When the bcc W Σ3(111)[1-10] symmetric tilt grain boundary with interstitial B (coverage of 1 B per 0.17 nm² of grain boundary, strained in tension perpendicular to the boundary at 0 K without Poisson contraction, 30-site bicrystal supercell with a smallest lateral dimension of 4.5 Å and boundaries separated by 14 Å) is calculated with r2SCAN meta-GGA (remark: not checked against measurements; too small to tell from the scatter between runs), the change in ideal tensile strength (ITS) with respect to the undoped grain boundary is -3.8 %.
When a freestanding 1.07-nm-thick (0001)-oriented thin film of Ru (ruthenium) [P6_3/mmc, #194] (5-atomic-layer slab, ordered N adsorption on the top side at a coverage of 7.9 × 10¹⁴ atoms/cm², conduction along [1-100] at 300 K) is calculated with r2SCAN meta-GGA (remark: not checked against measurements), the G_ball/W is 18.6 G₀/nm, the area-normalized ballistic conductance is 1.35 ×10¹⁵ S/m², the Sharvin conductance per unit area relative to the bulk value is 0.959, the σ/σ_bulk (same constant τ) is 0.648 and the ballistic conductance relative to the clean film along the same crystal direction is 0.777.
When B_i in quartz (silica) [P3_221, #154] (net charge -1 e) is calculated with r2SCAN meta-GGA (remark: such values missed their lab check), the initial-state O 1s core-level binding energy shift relative to the pristine crystal for an atom 3.1 Å from the defect center (higher value of 2 inequivalent site types at that distance) is -0.73 eV, the O 1s E_B(defective) − E_B(pristine) in the initial-state picture for an atom 3.4 Å from the defect centre is -0.84 eV, the O 1s binding energy shift from the defect-free crystal in the initial-state approximation, for one atom 3.6 Å from the defect centre (lower value of 2 site types at this distance) is -0.93 eV, the initial-state O 1s core-level binding energy shift relative to the pristine crystal for an atom 3.6 Å from the defect center (higher value of 2 inequivalent site types at that distance) is -0.80 eV and the O 1s E_B(defective) − E_B(pristine) in the initial-state picture for an atom 4.1 Å from the defect centre is -2.13 eV.
When gaseous CH2=CHCN (name: acrylonitrile) is calculated with binary-encounter-Bethe (BEB) theory on Hartree-Fock orbitals with an ωB97M-V threshold (remark: not checked against measurements), the 100 eV total electron ionisation (EI) cross-section is 7.19 Å², the 200 eV total electron ionisation (EI) cross-section is 5.85 Å², the 500 eV total electron ionisation (EI) cross-section is 3.50 Å² and the 1000 eV total electron ionisation (EI) cross-section is 2.14 Å².
When aluminum-doped Hf0.5Zr0.5O2 in the polar Pca2_1 phase, Al on 6.25% of cation sites with compensating V_O on 1.56% of O sites (zero stress, one Hf15Zr15Al2O63 SQS supercell, coherent switching, oxygen moving across the cation planes, Pbcm pathway) is calculated with r2SCAN meta-GGA (remark: not checked against measurements), the barrier height for polarization switching is 154.7 meV per formula unit, the E_reversed − E_initial (dopants fixed in place) is 12.2 meV per formula unit and the spontaneous polarization P_s (half the switched charge along c) is 74.4 μC/cm2.
When one Ar atom on free-standing graphene with a ten-atom hole (two fused rings) whose 8 rim atoms each carry one H (at the physisorption minimum) is calculated with r2SCAN+rVV10, the net spin magnetic moment μ_s is 0.00 μ_B.
When a 5-atom Au cluster on TiN(111), with a full layer of O in the places of the next N (lowest form found, unreacted with the surface) is calculated with RPBE (remark: the same calculation in r2SCAN+rVV10 missed its lab check; a larger cell may hold a lower, longer shape; an idealized termination), the energy per atom relative to the bulk metal is 0.87 eV and the per-atom atomisation energy of the adsorbed cluster into gas-phase atoms, leaving the clean slab is 1.59 eV.
We ran transition-state theory on r2SCAN+rVV10 on the reaction MoO2Cl2 → MoO2Cl* + Cl* at a full inhibitor layer of benzotriazole (bound by benzotriazole → C6H5N3*; 2.0 per nm²) on clean molybdenum (110) surface (1.54 nm² surface unit cell, gas-phase pressure of 10 Pa) (remark: not checked against measurements; the inhibitors move aside, over an unknown barrier; with estimated vibrations) and found that its log10 of the forward rate per site in s⁻¹ at 400 °C, ignoring the reverse reaction is 4.2.
When S_N in beta-silicon nitride (charge -2, spin 1/2, on the N site with 3 Si at a mean 1.74 Å, about C1 symmetry, nucleus: Si with 4 N at 1.69 to 1.75 Å, 5.46 Å from the atom with the most spin) is calculated with PBEsol on HSE06 geometries (remark: this charge is never the stable one), the net unpaired spin inside the atomic Voronoi polyhedron is 0.006 electrons.
When the reaction Co(Me-amd)2(g) + 2 SiH3N(CH3)2(g) → CoSi2(s) + 2 CH3NC(CH3)NCH2(g) + 2 CH3NCH2(g) + 5 H2(g) (Me-amd: N,N'-dimethylacetamidinate) is calculated with optB88-vdW//rev-vdW-DF2 (remark: this method missed its lab check, putting depositions too far uphill), the E_elec(products) − E_elec(reactants) is 3.16 eV, the Δ_rG at 200 °C, p_i = 1 bar for every gas is -1.11 eV, the Δ_rG at 300 °C, p_i = 1 bar for every gas is -1.84 eV and the Δ_rG at 400 °C, p_i = 1 bar for every gas is -2.57 eV.
We ran scalar-relativistic r2SCAN on the phosphorus–iodine neutral-atom pair in isolation (pair potential normalized to the Coulomb repulsion of the bare nuclei, lowest electronic state obtained) (remark: not checked against measurements) and found that its Coulomb screening function at an internuclear distance of 0.6 Å is 0.0458, its Coulomb screening function at an internuclear distance of 0.7 Å is 0.0324, its Coulomb screening function at an internuclear distance of 0.8 Å is 0.0230, its Coulomb screening function at an internuclear distance of 0.9 Å is 0.0168, its Coulomb screening function at an internuclear distance of 1 Å is 0.0126 and its Coulomb screening function at an internuclear distance of 1.1 Å is 0.00951.
When La3Ni3Zn [Cmcm] (r2SCAN structure, axes a < b < c) is calculated with LAK + Boltzmann transport with a constant mean free path (remark: not checked against measurements), the three-axis-averaged transverse orbital Δρ/ρ(0) at Bℓ = 100 T nm (ℓ the mean free path) is 3.4 %, the three-axis-averaged transverse orbital Δρ/ρ(0) at Bℓ = 1000 T nm (ℓ the mean free path) is 69 %, the longitudinal orbital magnetoresistance Δρ/ρ at Bℓ = 100 T nm, averaged over three axes is 1.5 % and the longitudinal orbital magnetoresistance Δρ/ρ at Bℓ = 1000 T nm, averaged over three axes is 20 %.
When an O atom (bonded to 1 In, 2 Ga and 1 Zn; 3.90 Å from the defect) at an O vacancy (charge +2; the missing O was bonded to 2 In, 1 Ga and 1 Zn; nearest metals Zn at 2.0 Å, Ga at 2.4 Å, In at 2.4 Å, In at 2.4 Å and Zn at 3.2 Å) in amorphous In-Ga-Zn oxide (In:Ga:Zn = 2:1:2) is calculated with LAK on r2SCAN geometries (remark: such values missed their lab check; a learned potential made the glass; includes a lasting rearrangement of the glass; the sign means little, as η is near 1), the ¹⁷O quadrupole coupling constant (C_Q) is 2.75 MHz.
We ran r2SCAN meta-GGA on (C, O)-codoped wurtzite Al0.67Sc0.33N (2.08% and 2.08% of anion sites, respectively) (fully relaxed, single Al32Sc16CN46O SQS) (remark: the same calculation in r2SCAN+rVV10 missed its lab check) and found that its optical dielectric constant normal to the c-axis is 4.98 and its ε_∞,∥ is 5.28.
We ran r2SCAN meta-GGA on YCoGa5 [P4/mmm, #123] (relaxed using the r2SCAN functional) and found that its v_F (Fermi-surface average) is 7.76 ×10⁵ m/s.
We ran PBE0-D3(BJ) on r2SCAN+rVV10 geometries on the reaction Si-C + HF → Si-F + H-C of one molecule with one Si-C bond in organosilicate glass (SiCOH) with CH2 as a quarter of its bridges (modelled as Si32C16O48H32) (at one 1.85 Å bond picked for a low transition state, with the attacked Si bonded to 2 O and 2 C, and the leaving C to 2 H and 2 Si at angles of 107°, 108° and 120° to the bond) (remark: barely checked against measurements; the glass is a bond-switching model; probably about 0.2 eV too low, to judge by coupled cluster on molecules) and found that its E(TS) − E(free molecule) − E(empty glass) is 1.22 eV and its activation energy relative to the molecule's lowest-energy state next to the bond is 1.68 eV.
When the band of the wag of BH2 bonded to two Ge (one mode per cell) at the reacting site after the step BH3(g) → BH2* + H* (at the two atoms of one dimer (bare Ge and bare Ge)) on clean, 2×1-reconstructed (001) face of silicon (cell area 2.4 nm²) is calculated with rev-vdW-DF2 (remark: the product may have lower forms), the harmonic normal-mode frequency is 737 cm^-1.
We ran ωB97M-V//r2SCAN+rVV10 on NF3 adsorbed on the clean m-ZrO2(-111) surface (associative (non-dissociative) adsorption at 0.75 nm⁻²) (remark: not checked against measurements; at best metastable, as a reacted form is lower in r2SCAN+rVV10) and found that its adsorption energy E_ads (negative = exothermic) is -0.47 eV.
When P_Mg in rock-salt magnesium oxide (net charge +1 e) is calculated with DFT (PBEsol), the on-site force constant of P along the softest direction is 18.8 eV/Å², the on-site force constant of P along the intermediate principal axis is 18.8 eV/Å² and the P self-force constant along the stiffest principal axis is 20.9 eV/Å².
When the reaction SiCl* → Cl* + Si* on Ru/Si-terminated CsCl-type RuSi(110) is calculated with optB88-vdW//rev-vdW-DF2 (remark: the same calculation in rev-vdW-DF2 missed its lab check), the energy barrier for the surface reaction from the adsorbed initial state is 0.79 eV.
When the gas-phase reaction HfCp2Cl2 + Si(OH)3(Si(OH)3) → Hf(Si(OH)3)Cp2Cl + SiCl(OH)3 (second reactant: a molecular model of an oxygen vacancy, which is an Si-Si bond; surface modeled: silica) is calculated with ωB97X-D3(BJ), the 298 K reaction entropy at 1 bar is 1.6 J/(mol K) and the vibrational zero-point term in Δ_rH is -1.7 kJ mol⁻¹.
When CoCp(CO)2 adsorbed on 4H-SiC(0001), with one OH on each top Si atom (associative (non-dissociative) adsorption at 1.02 nm⁻²) is calculated with r2SCAN+rVV10 (remark: an idealized termination), the smallest interatomic distance between non-bonded adsorbate H and surface O atoms is 2.35 angstrom, the largest change in Co-C bond length on adsorption is 0.023 angstrom and the largest change in carbon-carbon bond length on adsorption is 0.013 angstrom.
When polar Pca2₁ ZrO2 with cation-site fractions of 6.25% Si and 6.25% Ce (fully relaxed, single Zr28Si2Ce2O64 SQS) is calculated with DFT-LDA (remark: not checked against measurements), the average ion-clamped dielectric constant ε_∞ is 5.58.
We ran DFT (PBEsol) on a zb-Al0.67Sc0.33N supercell with Be substituted at 18.8% of the cation positions and 6.25% of the N positions emptied to compensate (fully relaxed, single Al23Sc16Be9N45 SQS) (remark: not checked against measurements) and found that its energy relative to the wurtzite phase is 103.0 meV per formula unit.
When the decomposition of chemisorbed or physisorbed AlFI2 to surface-bound AlI2 and F on Al/Ni-terminated NiAl(110) is calculated with RPBE//rev-vdW-DF2, the E_TS − E(gas-phase reactant) is -0.39 eV.
We ran r2SCAN+rVV10//rev-vdW-DF2 on the CH-covered Mo/N-terminated β-Mo2N(001) surface (surface cell area 1.08 nm²) (remark: not checked against measurements; the surface itself rearranges; lies above a mixture of thinner and denser layers in rev-vdW-DF2) and found that its average formation energy per adsorbate with respect to CH4 and H2 gases, 9.3 adsorbates/nm² is 1.41 eV.
When rutile TiO2 with 2 Lu for Ti and 1 O vacancy in 12 formula units (lowest arrangement found, stress-free, space group Pm, the ideal rutile cell's axes a ≤ b) is calculated with DFT (PBEsol) (remark: not checked against measurements; the rutile cell can't hold a distortion that may lower it; undoped rutile TiO2 comes out much too soft; includes local shifts around the defects), the mean Ti polar displacement ⟨u_a⟩ is 0.042 angstrom, the average polar displacement of Ti along b is 0.042 angstrom and the mean Ti polar displacement ⟨u_c⟩ is 0.021 angstrom.
When the gas-phase dissociation InI3 → InI2 + I is calculated with r2SCAN-D4//ωB97X-D3(BJ) (remark: not checked against measurements), the bond dissociation energy at 0 K is 2.49 eV.
When a freestanding (101)-oriented tetragonal Hf0.5Zr0.5O2 (P42/nmc) thin film with a thickness of 2 cation layers (indexed using lattice parameters 3.6, 3.6 and 5.2 Å, alternating planes of hafnium and zirconium, uptake of 4 H2O per 45 Å² cell on each face) is calculated with r2SCAN+rVV10 (remark: this method missed its lab check), the surface energy per unit area (mean of both faces, relative to the crystal and free H2O at 0 K) is -0.33 J/m2 and the mean H2O uptake energy per molecule, relative to the adsorbate-free film (negative if downhill) is -1.238 eV.
We ran ωB97X-D3(BJ) on gaseous Cr(OH)2⁻ (sextet, anion of: dihydroxochromium) and found that its distance from the chromium centre to a ligand oxygen atom is 1.962 angstrom and its angle between two Cr–O bonds is 164 degrees.
When AuCu3-type YIn3 [Pm-3m, #221] (relaxed using the r2SCAN functional) is calculated with r2SCAN with spin–orbit coupling, the product of bulk resistivity and electron mean free path, ρ₀λ, for constant mean free path is 11.4 ×10⁻¹⁶ Ω m².
We ran HSE06 hybrid DFT on the O2 interstitial in amorphous InGaZnO4 with a low mass density of 5.24 g cm⁻³ (site by a void, relaxed structure for q = 0: triplet O2, zero metal coordination on each O) (remark: a learned potential made the glass; not checked against measurements, and a related check on crystals missed; one site in one model) and found that its (0/-2) thermodynamic transition level below the conduction band edge is 0.10 eV, its (0/-1) thermodynamic transition level below the conduction band edge is 0.01 eV and its (-1/-2) thermodynamic transition level below the conduction band edge is 0.18 eV.